DFT results

## perovskite phase of CaTiO3, (001) film at +2% biaxial strain, space group Pmn21
r2SCAN+rVV10 results
remark: not checked against measurements
effective co-ordination number of titanium: 5.6
maximum titanium offset with respect to its site in the ideal structure: 0.14 Å
maximum oxygen offset with respect to its site in the ideal structure: 0.45 Å

## reaction Si2H6* → 2 SiH3* on Mo/Si-terminated tetragonal MoSi2(110)
harmonic transition-state theory on rev-vdW-DF2 results
remark: this method missed its lab check on barriers; it probably has a faster way to split
log₁₀(k_−1/s⁻¹), reverse step, per site with θ = 1 for each reacting adsorbate, T = 300 °C: 9.2
log10 of the reactive sticking coefficient at 300 °C: 0.0

## sapphire (Al2O3), Al-site Ru, lowest-energy structure taken separately for each charge
HSE06 results
remark: the supercell may bias an open shell's anisotropy; not checked against measurements
minimum eigenvalue of the elastic dipole tensor P(q = +1), electron chemical potential at the VBM (positive for a defect that expands the host): 5.6 eV
elastic dipole P_mid (intermediate eigenvalue, positive for outward expansion of the crystal), charge +1, EF = VBM: 8.0 eV
largest principal value of the elastic dipole tensor in charge state +1 with the Fermi level at the VBM (positive for lattice expansion): 14.7 eV

## free-standing α-PbO2-type (Pbcn) SnO2(001) slab with 5 cation layers, indices based on a 4.7 × 5.7 × 5.2 Å unit cell, bare surfaces
r2SCAN+rVV10 results
remark: not checked against measurements
mean QTAIM charge of the cations in cation plane 1 from the surface (top and bottom averaged): 2.47 e
mean QTAIM charge of the cations in cation plane 2 from the surface (top and bottom averaged): 2.59 e
mean QTAIM charge of the cations in cation plane 3 from the surface (top and bottom averaged): 2.59 e

## [1-10]-axis Σ11 (332) symmetric tilt CSL boundary with oxygen solute atoms in body-centred cubic molybdenum, solute in interstitial positions, 4.3 per nm² of boundary area
LAK + Landauer transport results
remark: the same calculation in r2SCAN missed its lab check on pure metals' clean boundaries; may not be converged
solute contribution to the specific grain boundary resistance: 0.457 fΩ m²
specific resistance (resistance × area): 1.41 fΩ m²
average electron reflection coefficient: 62.0 %
Landauer conductance per unit area: 0.4388 ×10¹⁵ S/m²

## amorphous mixed oxide of indium, gallium and zinc in the atomic proportions 3:1:2, Zn atom (bonded to 4 O at 1.94 to 2.12 Å), melt-quench model no. 4, without defects
HSE06 on r2SCAN geometries results
remark: such values missed their lab check; a learned potential made the glass
electric quadrupole interaction constant C_Q(⁶⁷Zn): 18.4 MHz

## amorphous-phase Ga2O3, O atom (neighbours Ga at 1.97 Å (which has 4 O), Ga at 2.00 Å (5 O), Ga at 2.03 Å (5 O), Ga at 2.24 Å (5 O)), no defects, quench #2, broadening = 1 eV, energy calibrated to expt. ZnO peak
r2SCAN with a full core hole results
remark: such values missed their lab check; a learned potential made the glass
O K-edge onset energy (σ = 0.25 Mb): 532.68 eV
normalized first moment of the O K-edge XAS spectrum over 528–548 eV: 538.71 eV
photon energy of the 1st of 4 absorption maxima at the oxygen K edge: 534.0 eV
O K-edge XAS peak position (peak 2 of 4): 536.2 eV
O K-edge absorption peak energy (3rd of 4 peaks): 538.4 eV
photon energy of the 4th of 4 absorption maxima at the oxygen K edge: 540.9 eV

## Si36O75H6 model of amorphous SiO2 with a 1:6 OH-to-Si ratio, reaction Si-OH + H2 → Si-H + H2O of one molecule with one Si-OH bond, at one 1.61 Å bond picked as typical, with the attacked Si bonded to 4 O, and the leaving O to 1 H and 1 Si at an angle of 127° to the bond, at the transition state
r2SCAN+rVV10 results
remark: the glass is a bond-switching model
partial charge of the attacked silicon from Bader analysis: 3.21 e
Bader charge on the leaving O atom: -1.41 e
AIM charge on the attacking hydrogen atom from the reactant molecule: -0.60 e
Bader charge on the transferred H atom: 0.56 e

## crystalline Pb(acac)2, molecular crystal, sp. gr. P21/c, Z(primitive) = 4
PBE0-D4//rev-vdW-DF2 results
remark: the same calculation in rev-vdW-DF2 missed its lab check on differences between like compounds
static-lattice sublimation energy: 120.7 kJ/mol
solid-to-gas enthalpy change at 298 K: 116.3 kJ/mol
van der Waals (D4) contribution to the static-lattice sublimation energy: 120.9 kJ/mol

## amorphous InGaZnO4 cooled from the melt at 3 K/ps, Zn atom (bonded to 4 O; 3.95 Å from the defect) at an O vacancy (charge 0; the missing O was bonded to 2 Ga and 1 Zn; nearest metals Zn at 1.4 Å, Ga at 1.6 Å, Ga at 2.6 Å, Ga at 3.2 Å and Zn at 3.5 Å)
LAK on r2SCAN geometries results
remark: such values missed their lab check; a learned potential made the glass
electric quadrupole interaction constant C_Q(⁶⁷Zn): 38.7 MHz

## gas-phase ion-pair formation e⁻ + SnMe(NH2) → SnMe⁺ + NH2⁻ + e⁻
r2SCAN-D4//ωB97X-D3(BJ) results
remark: not checked against measurements
reaction threshold energy from thermochemistry at 0 K: 9.46 eV

## gaseous SiCl4, at 10 Pa with 100 Pa N2 as the bath gas
unimolecular rate theory on PBE0-D3(BJ) results
remark: the same calculation in ωB97M-V missed its lab check on main-group rates
log10 of an upper bound on the summed rates of all one-step unimolecular decomposition channels in s⁻¹ at 100 °C: -44.5
log10 of an upper bound on the summed rates of all one-step unimolecular decomposition channels in s⁻¹ at 200 °C: -31.8
log10 of an upper bound on the summed rates of all one-step unimolecular decomposition channels in s⁻¹ at 300 °C: -23.6
log10 of an upper bound on the summed rates of all one-step unimolecular decomposition channels in s⁻¹ at 400 °C: -18.0